Crystal; Symmetry; Functional; Energy of formation [eV per atom]
tetragonal SrPbW2O8; I-4; hybrid DFT (HSE06); -2.29